formula  system  theory  remark  result
gas-phase reaction WOCl4(SMe2) → WOCl4 + Me2S  -  r2SCAN-D4//PBE0-D3(BJ)  this method missed its lab check  bond dissociation energy at 298 K (as an enthalpy) 65.9 kJ mol⁻¹
gas-phase reaction GeMe3(GeH3) → GeMe3 + GeH3  -  ωB97M-V//PBE0-D3(BJ)  -  bond dissociation energy at 298 K (as an enthalpy) 288.1 kJ mol⁻¹; ΔrG (298 K, 1 bar) 239 kJ mol⁻¹; ΔrG (500 K, 1 bar) 205 kJ mol⁻¹; ΔrG (700 K, 1 bar) 172 kJ mol⁻¹
gas-phase reaction BF3(PMe3) → BF3 + PMe3  -  CCSD(T)//PBE0-D3(BJ)  -  bond dissociation energy at 298 K (as an enthalpy) 57.1 kJ mol⁻¹
gas-phase reaction VPhCl3 → VCl3 + Ph  -  CCSD(T)//PBE0-D3(BJ)  not checked against measurements; the program warned about an electronic state  bond dissociation energy at 298 K (as an enthalpy) 245.9 kJ mol⁻¹
gas-phase reaction Se(NCO)2 → Se(NCO) + NCO  -  ωB97M-V//PBE0-D3(BJ)  not checked against measurements  bond dissociation energy at 298 K (as an enthalpy) 246.0 kJ mol⁻¹; ΔrG (298 K, 1 bar) 201 kJ mol⁻¹; ΔrG (500 K, 1 bar) 168 kJ mol⁻¹; ΔrG (700 K, 1 bar) 135 kJ mol⁻¹
gas-phase reaction Mo(OtBu)4 → Mo(OtBu)3 + OtBu  -  PBE0-D3(BJ)  not checked against measurements; a ground state's spin is unsure  bond dissociation energy at 298 K (as an enthalpy) 298.5 kJ mol⁻¹; reaction entropy at 298 K and 1 bar 203 J/(mol K)
gas-phase reaction Ca(dmp)2 → Ca(dmp) + dmp  dmp: 3-dimethylaminopropyl  ωB97M-V//PBE0-D3(BJ)  not checked against measurements  bond dissociation energy at 298 K (as an enthalpy) 289.2 kJ mol⁻¹; ΔrG (298 K, 1 bar) 228 kJ mol⁻¹; ΔrG (500 K, 1 bar) 184 kJ mol⁻¹; ΔrG (700 K, 1 bar) 140 kJ mol⁻¹
gas-phase reaction RhCl(CO)2 → Rh(CO)2 + Cl  -  r2SCAN-D4//PBE0-D3(BJ)  not checked against measurements  bond dissociation energy at 298 K (as an enthalpy) 373.0 kJ mol⁻¹
the gas-phase reaction SeMe(NH2) → SeMe + NH2  -  r2SCAN-D4//PBE0-D3(BJ)  not checked against measurements  bond dissociation energy at 298 K (as an enthalpy) 225.6 kJ mol⁻¹
gas-phase reaction SiHEt3 → SiEt3 + H  -  PBE0-D3(BJ)  -  bond dissociation energy at 298 K (as an enthalpy) 372.8 kJ mol⁻¹; reaction entropy at 298 K and 1 bar 119 J/(mol K)
gas-phase reaction Ga(CF3)3 → Ga(CF3)2 + CF3  -  CCSD(T)//PBE0-D3(BJ)  not checked against measurements  bond dissociation energy at 298 K (as an enthalpy) 292.5 kJ mol⁻¹
gas-phase reaction TiF2Cl2 → TiF2Cl + Cl  -  ωB97M-V//PBE0-D3(BJ)  -  bond dissociation energy at 298 K (as an enthalpy) 367.4 kJ mol⁻¹; ΔrG (298 K, 1 bar) 325 kJ mol⁻¹; ΔrG (500 K, 1 bar) 296 kJ mol⁻¹; ΔrG (700 K, 1 bar) 268 kJ mol⁻¹
gas-phase reaction SnCl2(NH2Me) → SnCl2 + MeNH2  -  CCSD(T)//PBE0-D3(BJ)  not checked against measurements  bond dissociation energy at 298 K (as an enthalpy) 103.2 kJ mol⁻¹
gas-phase reaction HfI → Hf + I  -  CCSD(T)//PBE0-D3(BJ)  not checked against measurements; spin-orbit coupling is treated only roughly  bond dissociation energy at 298 K (as an enthalpy) 313.0 kJ mol⁻¹
gas-phase reaction Cu(hfac)(thf) → Cu(hfac) + THF  hfac: hexafluoroacetylacetonato, thf: tetrahydrofuran  PBE0-D3(BJ)  this method missed its lab check  bond dissociation energy at 298 K (as an enthalpy) 102.3 kJ mol⁻¹; reaction entropy at 298 K and 1 bar 154 J/(mol K)
gas-phase reaction YCl3(py) → YCl3 + pyridine  py: pyridine  r2SCAN-D4//PBE0-D3(BJ)  not checked against measurements  bond dissociation energy at 298 K (as an enthalpy) 155.0 kJ mol⁻¹
gas-phase reaction VBr4 → VBr3 + Br  -  CCSD(T)//PBE0-D3(BJ)  the program warned about an electronic state  bond dissociation energy at 298 K (as an enthalpy) 256.8 kJ mol⁻¹
gas-phase reaction Pb(NEtMe)2 → Pb(NEtMe) + NEtMe  -  ωB97M-V//PBE0-D3(BJ)  not checked against measurements  bond dissociation energy at 298 K (as an enthalpy) 186.4 kJ mol⁻¹; ΔrG (298 K, 1 bar) 128 kJ mol⁻¹; ΔrG (500 K, 1 bar) 87 kJ mol⁻¹; ΔrG (700 K, 1 bar) 46 kJ mol⁻¹
gas-phase reaction Ag(Me-amd) → Ag + Me-amd  Me-amd: N,N'-dimethylacetamidinato  ωB97M-V//PBE0-D3(BJ)  not checked against measurements  bond dissociation energy at 298 K (as an enthalpy) 198.4 kJ mol⁻¹; ΔrG (298 K, 1 bar) 161 kJ mol⁻¹; ΔrG (500 K, 1 bar) 135 kJ mol⁻¹; ΔrG (700 K, 1 bar) 109 kJ mol⁻¹
gas-phase reaction InH3(OMe2) → InH3 + Me2O  -  ωB97M-V//PBE0-D3(BJ)  this method missed its lab check  bond dissociation energy at 298 K (as an enthalpy) 57.1 kJ mol⁻¹; ΔrG (298 K, 1 bar) 21 kJ mol⁻¹; ΔrG (500 K, 1 bar) -5 kJ mol⁻¹; ΔrG (700 K, 1 bar) -30 kJ mol⁻¹
the gas-phase reaction B(SH)3 → B(SH)2 + SH  -  ωB97M(2)//PBE0-D3(BJ)  not checked against measurements  bond dissociation energy at 298 K (as an enthalpy) 425.8 kJ mol⁻¹
gas-phase reaction Ni(vtms)(CO)3 → Ni(CO)3 + SiMe3(vinyl)  vtms: vinyltrimethylsilane  PBE0-D3(BJ)  this method missed its lab check  bond dissociation energy at 298 K (as an enthalpy) 77.9 kJ mol⁻¹; reaction entropy at 298 K and 1 bar 179 J/(mol K)
gas-phase reaction Ir(EtCp)(CO)2 → Ir(CO)2 + EtCp  -  ωB97M(2)//PBE0-D3(BJ)  not checked against measurements; far from the other functionals; spin-orbit coupling is treated only roughly  bond dissociation energy at 298 K (as an enthalpy) 429.5 kJ mol⁻¹
the gas-phase reaction SeMe(SH) → SeMe + SH  -  PBE0-D3(BJ)  not checked against measurements  bond dissociation energy at 298 K (as an enthalpy) 241.4 kJ mol⁻¹; reaction entropy at 298 K and 1 bar 133 J/(mol K)
gas-phase reaction GaMe2(OSiH3) → GaMe2 + OSiH3  -  PBE0-D3(BJ)  not checked against measurements  bond dissociation energy at 298 K (as an enthalpy) 459.0 kJ mol⁻¹; reaction entropy at 298 K and 1 bar 157 J/(mol K)
gas-phase reaction Ru(PhEt)(C4H6) → Ru(PhEt) + butadiene  C4H6: butadiene, PhEt: ethylbenzene  r2SCAN-D4//PBE0-D3(BJ)  not checked against measurements  bond dissociation energy at 298 K (as an enthalpy) 360.8 kJ mol⁻¹
gas-phase reaction Ge(CH2Ph)Cl3 → GeCl3 + CH2Ph  -  CCSD(T)//PBE0-D3(BJ)  -  bond dissociation energy at 298 K (as an enthalpy) 288.2 kJ mol⁻¹
the gas-phase reaction TaHCl4 → TaHCl3 + Cl  -  ωB97M(2)//PBE0-D3(BJ)  -  bond dissociation energy at 298 K (as an enthalpy) 386.5 kJ mol⁻¹
gas-phase reaction Rh(hfac)(CO)2 → Rh(hfac)(CO) + CO  hfac: hexafluoroacetylacetonato  CCSD(T)//PBE0-D3(BJ)  not checked against measurements  bond dissociation energy at 298 K (as an enthalpy) 220.6 kJ mol⁻¹
gas-phase reaction MoO2Cl2(CO) → MoO2Cl2 + CO  -  CCSD(T)//PBE0-D3(BJ)  a ligand is only loosely held  bond dissociation energy at 298 K (as an enthalpy) 5.2 kJ mol⁻¹
the gas-phase reaction MoCpH(CO)3 → MoCp(CO)3 + H  -  PBE0-D3(BJ)  not checked against measurements  bond dissociation energy at 298 K (as an enthalpy) 274.9 kJ mol⁻¹; reaction entropy at 298 K and 1 bar 112 J/(mol K)
the gas-phase reaction Sn(NMe2)(OiPr)3 → Sn(NMe2)(OiPr)2 + OiPr  -  ωB97M(2)//PBE0-D3(BJ)  not checked against measurements  bond dissociation energy at 298 K (as an enthalpy) 325.4 kJ mol⁻¹